Calculated properties

We ran r2SCAN on Ni6InPdSn3Sb [Pmm2] and found that its mean interatomic distance between palladium and its 6 nearest neighbouring atoms is 2.627 Å.